First-principles data

| formula | symmetry | system | method | remark | result |
|---|---|---|---|---|---|
| gas-phase protolysis ScCp2Cl + CH3OH → Sc(CH3O)Cp2 + HCl | - | - | collision-limit rate theory on PW6B95-D3(BJ)//ωB97X-D3(BJ) | the same calculation in ωB97M-V missed its lab check on rates; no saddle was found, and the real rate may be far lower | log10 of an upper bound on the high-pressure-limit rate coefficient in cm³ molecule⁻¹ s⁻¹ at 100 °C -18.1; log10 of an upper bound on the high-pressure-limit rate coefficient in cm³ molecule⁻¹ s⁻¹ at 200 °C -16.5; log10 of an upper bound on the high-pressure-limit rate coefficient in cm³ molecule⁻¹ s⁻¹ at 300 °C -15.4; log10 of an upper bound on the high-pressure-limit rate coefficient in cm³ molecule⁻¹ s⁻¹ at 400 °C -14.6 |
| tetragonal IrO$_{2}$ | P4$_{2}$/mnm | Ge in solid solution, Δμ$_{i}$ ≤ 0 and vacancy E$_{f}$ ≥ 0 as the only bounds on the rich limits, no limits from other compounds | optB86b-vdW on r2SCAN geometries | the same calculation in r2SCAN missed its lab check | equilibrium E$_{a}$ for Ir-vacancy-assisted diffusion from the ground-state site, Ir-rich 7.63 eV; activation energy for Ir-vacancy-mediated diffusion at equilibrium under O-rich conditions, referenced to the most stable site 4.79 eV |